First-principles data

Q: What does r²SCAN+D3(BJ) give for ordered Ta$_{0.5}$Nb$_{0.5}$Se$_{0.5}$S$_{0.5}$Te in P3m1, No. 156 (at p = 4 GPa)?
A: The a-axis lattice constant is 3.474 Å, the lattice parameter c is 25.53 Å, the density is 7.966 g/cm^3, the nearest-neighbor distance averaged over all atoms is 2.599 Å, the minimum distance from S to its nearest neighbors is 2.453 Å and the maximum distance from S to its first-shell neighbors is 2.457 Å.

Task: estimate the BLYP result for the potassium copper molybdenum nitride KCuMoN$_{2}$ in P$\bar{4}$m2, No. 115.
Answer: density of states within about 0.2 eV of the Fermi energy 0.574 states/eV per atom

Q: What does PBEsol give for ordered YIn$_{0.5}$Ga$_{0.5}$O$_{3}$ in R3, No. 146?
A: The volume per atom is 12.6 Å3/atom.

Q: What does GFN1-xTB (tight binding) give for Ga7N2As5 in R3m?
A: The volume per atom is 20.8 Å3/atom.

Q: What does PET-OMat-S (machine-learned potential) give for ordered CoPdSi$_{1.5}$Ge$_{0.5}$ in Pm, No. 6?
A: The bulk elastic modulus is 159 GPa.

Q: What does PBE give for the tantalum niobium carbide Ta$_{2}$Nb$_{4}$C$_{3}$ in P$\bar{3}$m1, No. 164?
A: The volume per atom is 14.1 Å3/atom.

Q: What does PBE+D3(BJ) give for ordered In$_{0.5}$Ga$_{0.5}$P$_{0.5}$As$_{0.5}$ in R3m, No. 160 (+2.4% (0001) biaxial strain)?
A: The volume per atom is 25.6 Å3/atom.

Q: What does HSE06@PBE give for CO2 in P6222?
A: The computed band gap is 8.46 eV.